formula & symmetry & case & method & result \\
\hline
Ag5Sn & C2/m & - & DFT (r2SCAN) & formation energy 0.0 eV per atom \\
Sr2V2O7 & - & (110) film, about 12 Å thick (on the ordered crystal's own axes) & hybrid DFT (HSE06) & ionization energy 7.2 eV \\
Ba2ScPd4Sb3 & P-4m2 & neutral Ba vacancy, 30-atom cell & vdW-DF3-opt1 & density of states within about 0.4 eV of the Fermi level 0.590 states/eV per atom \\
Be2Zn3SSe4 & Cm & (010) surface, 5.7 Å film & DFT-PBEsol & electron affinity 4.0 eV \\
ZrS2 & R-3m & sheet, 3 layers & r2SCAN+D3(BJ)-ATM & hole mass (harmonic mean over directions) 0.295 m_e \\
Al$_3$CoPt$_2$ & No. 123 & - & DFT-PBEsol & density of states within about 0.4 eV of the Fermi level 0.450 states/eV per atom \\
LiCaBi & Pnma & (100) surface, 15.4 Å film & DFT (LDA) & electron affinity 3.1 eV \\
Al$_4$GaNAs$_4$ & No. 8 & - & HISS & theoretical widest gap near the Fermi level 1.727 eV; theoretical gap between filled and empty levels 1.727 eV \\
VAgCs$_2$S$_4$ & No. 70 & (010) slab, slab thickness = 7.0 Å & DFT-PBEsol & theoretical smallest direct gap 1.510 eV \\
chalcopyrite GaCuSe$_2$ & - & Ga-site Ti, 1-in-8 replacement & DFT (r2SCAN) & substitution energy -0.7 eV \\
Bi$_2$Ni$_3$Te$_2$ & No. 12 & - & DFT (r2SCAN) & lattice constant a 12.46 Å; lattice constant b 4.053 Å; lattice constant c 6.773 Å; density 9.640 g/cm³; mean distance to the nearest neighbour 2.615 Å; β of the conventional cell 121.2 ° \\
GaIn$_5$P$_4$As$_2$ & No. 115 & P-site Sb (next to 4 In), 1-in-8 replacement & DD-PBE0 & theoretical widest gap near the Fermi level 0.542 eV; theoretical gap between filled and empty levels 0.542 eV \\